First-principles data

| Formula | Space group | Case | Functional | Calculated VBM–CBM gap [eV] |
|---|---|---|---|---|
| tetragonal YLuV2O8 | I-4 | - | HSE | 4.43 |
| tetragonal Ag2CdSiTe4 | I-42m | on the lattice of Ag2CdGeTe4 | HSE12 | 1.34 |
| orthorhombic CdMg4Se4Te | Imm2 | - | HSE | 2.27 |
| trigonal RbRhS2 | P-3m1 | - | r2SCANh | 2.06 |